First-principles data

1. amorphous InGaZnO4 (cooled at 3 K/ps), O atom (bonded to 2 In and 1 Ga; 2.89 Å from the defect) at an O vacancy (charge +2; the missing O was bonded to 2 In, 1 Ga and 1 Zn; nearest metals In at 2.4 Å, In at 2.5 Å, Zn at 2.5 Å, Ga at 2.9 Å and Ga at 3.4 Å): HSE06 on r²SCAN geometries (remark: such values missed their lab check; a learned potential made the glass) quadrupole coupling C_Q of ¹⁷O 5.82 MHz